Simulation summary

With GGA-PBEsol, we obtain for Pb₆SnSSe₆ (space group R3m, rhombohedral) a stiffness matrix element C44 of 48.65 GPa, a ν_VRH of 0.265, an isotropic aggregate VP of 3.451 km/s, a transverse wave speed cT in a polycrystalline solid of 1.952 km/s and an elastic Debye temperature θD of 213.6 K.

Calculations on In3GaSb4 (space group R-3m) with MACE-MPA-0 (machine-learned potential) yield a stiffness matrix element C44 of 32.27 GPa, a ν_VRH of 0.328, an isotropic aggregate VP of 3.221 km/s, a transverse wave speed cT in a polycrystalline solid of 1.629 km/s and an elastic Debye temperature θD of 180.3 K.